DFT results

Na2RuO3 (C2/m); DFT (PBE); average distance from the Ru site to its 6 nearest neighbors: 2.047 angstrom
H2PbRu2As2O10 (C2/m); DFT (PBE) (remark: not the ground state); average distance from the Ru site to its 6 nearest neighbors: 2.051 angstrom
RuNiGeSi (P21/m); DFT (PBE); average distance from the Ru site to its 6 nearest neighbors: 2.461 angstrom
HfZrRuN3 (P2_1/m); DFT (PBE); average distance from the Ru site to its 6 nearest neighbors: 2.288 angstrom
HfTi2RuO8 (Pm); DFT (r2SCAN); average distance from the Ru site to its 6 nearest neighbors: 1.986 angstrom